Calculated properties

the oxidative attack of aqueous H2O2, together with HCl, on the Ge–Si bond of the SiGe model cluster Ge(OH)3-SiH3 (multi-step oxidation pathway, 3 extra explicit waters, 1 mol L⁻¹ pre-associated etchant) was studied in LC-ωPBE-D3(BJ)/SMD//B3LYP-D4 (remark: this method missed its lab check), where its Gibbs free energy of the product complex relative to the separated reactants at 25 °C equals -436.3 kJ mol⁻¹.

Within r²SCAN, an O atom (of a hydroxyl; neighbours Ga at 1.88 Å (which has 4 O), Ga at 1.88 Å (5 O); H at 1.015 Å; 1.01 Å from the defect) at interstitial H (charge -1; as a hydroxyl; nearest metals Ga at 2.4 Å, Ga at 2.4 Å, Ga at 2.5 Å, Ga at 3.0 Å and Ga at 3.2 Å) in non-crystalline Ga2O3 (remark: such values missed their lab check; a learned potential made the glass; metals trap two of the electrons) is found to have a C_Q(¹⁷O) of 7.02 MHz and an EFG asymmetry parameter η of 0.47.

Within ωB97M-V/C-PCM//B3LYP-D4, the aqueous reaction of the F⁻ ion with B(OH)2-OSi(OH)3 (a cluster representing borosilicate glass) that breaks the B-O bond (associative pathway, 2 additional explicit waters, etchant concentration 1 mol/L) (remark: this method missed its lab check; the change with temperature is unreliable) is found to have a log10 of the reaction rate per bond in 1/s from the Eyring equation at 80 °C with 1 M etchant of 1.4.

Within HSE06, a Ti–N defect pair (Ti(Hf)–N(i)) in baddeleyite-type HfO2 (net spin moment: 0 μB for charge -1, 1 μB for charge -2, metastable defect configuration for charge -2) (remark: one charge is never the lowest (negative U); such energies were too low in their lab check) is found to have a vertical photoluminescence energy for electron capture at charge -1 of 0.49 eV and a vertical absorption energy for exciting an electron from the defect at charge -2 to the conduction band of 2.61 eV.

Within r²SCAN+rVV10//rev-vdW-DF2, CH3NC(CH3)NCH(ads) on NiAl(100) with Al termination (remark: the same calculation in rev-vdW-DF2 missed its lab check) is found to have an E_form (ref. CH4(g), NH3(g), H2(g)) of 3.48 eV.

Within PBEsol, the band of the umbrella of CH3 bonded to N (mixed with the antisymmetric deformation of CH3 bonded to N; 7 modes per cell) at the reacting site after the step Ti(NMe2)4 → Ti(NMe2)3* + NMe2* on adsorbate-free Ir(111) (slab model with a cell area of 1.0 nm²) (remark: such values missed their lab check in r2SCAN+rVV10; the product may have lower forms) is found to have an intensity-weighted ⟨ν̃_harm⟩ of 1355 cm^-1.

Within rev-vdW-DF2, CH3CH(CH3)OH* dissociation to CH3CH(CH2)OH* and H* on the PhEt-covered Mo(110) surface (1.7 PhEt/nm²) (1.75 nm² cell, PhEt: ethylbenzene) (remark: the search may have missed a lower arrangement of the layer) is found to have a dTS(C-H), breaking bond of 1.48 Å, an imaginary frequency of the transition state (magnitude, rigid slab) of 1079 cm^-1, a net Bader charge of the adsorbate at the transition state of -0.41 e and a ZPE correction to Ea,fwd of -0.16 eV.

Within r²SCAN, an H atom (of a hydroxyl; nearest O at 1.001 and 1.60 Å; its O has Zn at 2.01 Å (which has 3 O), In at 2.17 Å (5 O)) at an O vacancy holding two H (charge +2; as one H on metal and a hydroxyl; the missing O was bonded to 3 In and 1 Zn; nearest metals Zn at 1.8 Å, In at 2.2 Å, In at 2.3 Å, In at 2.8 Å and In at 3.0 Å) in indium zinc oxide (amorphous, 1 In per 1 Zn) (remark: such values missed their lab check, which had only other elements; a learned potential made the glass) is found to have a C_Q(²H) of 0.189 MHz and an EFG asymmetry parameter η of 0.07.

Within RPBE, AlAs (space group F-43m) (in shear on (001) along [110], other stresses relaxed) is found to have a Cauchy shear stress at 1.4% shear strain of 0.71 GPa, a Cauchy shear stress at 3.5% shear strain of 1.76 GPa, a Cauchy shear stress at 7% shear strain of 3.49 GPa, a Cauchy shear stress at 10.5% shear strain of 5.13 GPa, a Cauchy shear stress at 14% shear strain of 6.65 GPa and a Cauchy shear stress at 17.5% shear strain of 8.02 GPa.

The ligand transfer F* + AlCl(CH3)2 → Cl* + AlF(CH3)2, which hands Cl to a top Y atom (originally bonded to 8 F) on (010) YF3 surface (in-plane supercell area: 1.66 nm2) was studied in RPBE//r²SCAN+rVV10 (remark: not checked against measurements), where its energy of adsorption before the reaction step (negative if bound) equals -0.30 eV, its overall reaction energy, separated reactants to separated products equals 0.10 eV, its reaction energy with products still adsorbed, relative to the separated reactants equals -0.52 eV and its desorption energy (E_des) of the gas-phase product equals 0.61 eV.

Within r²SCAN+rVV10//rev-vdW-DF2, Al(iPr-amd)Cl adsorbed on Al/Cu-terminated η2-CuAl(001) (axes b < c < a) (iPr-amd: N,N'-diisopropylacetamidinate) (remark: the same calculation in rev-vdW-DF2 missed its lab check) is found to have a ΔE_form, energy zero set by solid Al and CH4, NH3, HCl and H2 gases of 3.33 eV.

Within r²SCAN, the 12 Zn atoms in a-InGaZnO (In:Ga:Zn = 1:4:1) (sample 7, generated by quenching, no defect introduced) (remark: not checked against measurements; a learned potential made the glass) is found to have an initial-state Zn 1s XPS shift (std. dev. over atoms) of 0.38 eV, a lowest Zn 1s binding energy relative to the mean over Zn atoms (initial state) of -0.55 eV and a maximum ΔEB(Zn 1s) (initial-state, relative to the atoms' mean) of 0.70 eV.

Within r²SCAN with a full core hole, an O atom (neighbours Ga at 1.82 Å (which has 4 O), Ga at 1.91 Å (5 O), In at 2.12 Å (6 O)) in indium gallium oxide (amorphous, 1 In per 2 Ga) (quenched sample no. 6, free of defects, convolved with a 1 eV broadening function, energies calibrated on the observed peak of ZnO) (remark: not checked against measurements; a learned potential made the glass) is found to have a σ_peak (O K-edge absorption, 1st of 3 peaks) of 0.81 Mb, a σ_abs at O K-edge peak 2 of 3 of 1.01 Mb and an O K-edge NEXAFS cross section at the 3rd of 3 maxima of 0.41 Mb.

An ordered monolayer of the phosphonic acid C11H23O3P (R-PO(OH)2 → RPO3H* + ½ H2, R = undec-10-enyl) on bare Ni(111) substrate (3.21 molecules/nm², 1 per cell) was studied in r²SCAN+rVV10 on rev-vdW-DF2 geometries (remark: not checked against measurements), where its reaction energy per molecule relative to the uncoated surface and gas-phase molecules (negative = favorable) equals -2.67 eV and its work function of the unfunctionalized surface equals 5.01 eV.

Within rev-vdW-DF2, the reaction Ru(cymene)(tmm)* → Ru(cyclo[C(C(CH3)2)CHCHC(CH3)CHCH])(tmm)* + H* on Ru(0001) precovered with 7.5 CO per nm² (1.59 nm² cell, cymene: p-cymene, tmm: trimethylenemethane) (remark: this method missed its lab check on clean surfaces' barriers; the barrier may be far too high, as the path may not begin at the reactant's lowest pose; any barrier to entering the layer is left out) is found to have an apparent activation energy relative to the gas-phase reactant of -0.98 eV.

A La–vacancy defect pair (La(Zr)–Va(O)) in zircon-type ZrSiO4 (charge -2, spin 1/2, about Cs symmetry, nucleus: Si with 3 O at 1.69 to 1.72 Å, 3.03 Å from the atom with the most spin) was studied in HSE06 (remark: the isotropic part lacks core polarization), where its ²⁹Si Fermi contact term equals -123 MHz and its axial spin-dipolar term b of the ²⁹Si A-tensor (A∥ = a_iso + 2b) equals -9.14 MHz.